DFT results

Re2TaV (No. 225)
functional: DFT (r2SCAN)
intrinsic resistivity at 300 K: 12 uOhm cm

CdHf(CN2)3 (P-6c2)
functional: DFT (r2SCAN)
clamped-ion permittivity ε∞ computed with the r2SCAN functional: 3.94